Simulation summary

trigonal Ga2BSbAs2(11-20) (P3m1, #156) (7.8 Å film) was studied in HSEsol, where its valence band maximum below the vacuum level equals 5.32 eV.
Ge on the Ga site (Ge_Ga) in rhombohedral Al2GaInO6 (R3, #146) (1 in 4) was studied in TPSS, where its calculated maximum gap around the Fermi energy equals 2.726 eV and its calculated energy of the lowest unoccupied state relative to the highest occupied state equals 0.000 eV.
A 2D sheet of rhombohedral InBiSnTe4 (R3m, #160) (1 layer) was studied in rev-vdW-DF2, where its mean distance to the closest neighbouring atom equals 3.050 Å, its distance between the outermost atomic planes equals 10.99 Å and its lattice parameter a equals 4.365 Å.
Within GGA-PBE, a neutral missing O atom (v_O) (site 2 of 6) in orthorhombic ordered Hf0.25Zr0.75O2 (Pmm2, #25) (24-atom cell) is found to have a maximum change in position of a host atom of 0.222 Å.
The (110) surface of TiTaNbC3 (I4mm) (8.9 Å film) was studied in r2SCAN+rVV10 (remark: doubtful: it includes the strain energy of another functional's geometry), where its surface formation energy equals 1.86 J/m².
Within GGA-PBEsol, tetragonal NbTiBa2O6 (P4/mmm, #123) is found to have a V/N of 13.1 A^3/atom.
Within GGA-PBE, a neutral Ga vacancy (3-fold site) in Ga2CS (P3m1) (under +2% of biaxial strain in the (0001) plane (on the ordered crystal's own axes), 36-atom cell, from the pure elements) (remark: doubtful) is found to have a ΔEf of 4.36 eV.
As on the Si site (As_Si) (site 1 of 5) in monoclinic Si5C (C2/m, #12) (1 in 20) was studied in DFT-LDA (remark: doubtful: it includes the strain energy of another functional's geometry), where its substitution energy E_sub equals 0.09 eV.
hexagonal PtNi(11-20) (P-6m2, #187) (5.4 Å film) was studied in AM05, where its total magnetic moment per atom equals 0.55 μB/atom.
Within GGA-PBEsol, a neutral missing Nb atom (v_Nb) in orthorhombic Al6NbTi (Cmmm, #65) (32-atom cell) is found to have an average nearest-neighbor outward relaxation at the defect site of -0.017 Å and a maximum change in position of a host atom of 0.123 Å.
Within AM05, tetragonal MnRbTe2(1 0 0) (I-4m2, #119) (8.6 Å film) (remark: doubtful: it includes the strain energy of another functional's geometry) is found to have a surface formation energy of 0.21 J/m².
Within HSE06@PBE, rhombohedral Al2GaYO6 (R32, #155) is found to have a calculated band-gap energy of 4.36 eV.
Within PW91, cubic FeAl3Co4 (Im-3m, #229) is found to have a total magnetic moment per atom of 0.63 μB/atom.
Within LDA (VWN), 1T-tantalum disulphide (P-3m1, #164) is found to have a density of states within about 0.2 eV of the Fermi energy of 0.472 states/eV per atom and a mean Fermi speed of 5.544 10⁵ m/s.
The (001) surface of HfZr2CN2 (Immm) (9.8 Å film) was studied in GGA-PBE, where its work function equals 2.49 eV.
Zn on the Ga site (Zn_Ga) in orthorhombic GaInAsSb (Pmm2, #25) (1 in 8) was studied in r2SCAN+rVV10 (remark: doubtful), where its substitution energy E_sub equals 0.38 eV.